Calculated properties

Q: What does r2SCAN+rVV10 give for polar orthorhombic (Pca21) HfO2 with Sc on 6.25% of the cation sites and compensating vacancies on 1.56% of the O sites (stress-free, one quasi-random Hf30Sc2O63 cell, uniform polarization reversal with the polar and spacer layers swapping roles)?
A: The mean travel of the anions relative to the cations is 0.547 Å and the effective charge of an anion over its travel is -1.95 e.

Task: estimate the r2SCAN+rVV10 result for Zn/Ti co-substituted wurtzite AlN with cation-site fractions of 4.17% Zn and 4.17% Ti (stress-free, one quasi-random Al44Zn2Ti2N48 cell, uniform polarization reversal through the layered hexagonal structure).
Answer: mean travel of the anions relative to the cations 1.175 Å and effective charge of an anion over its travel -2.98 e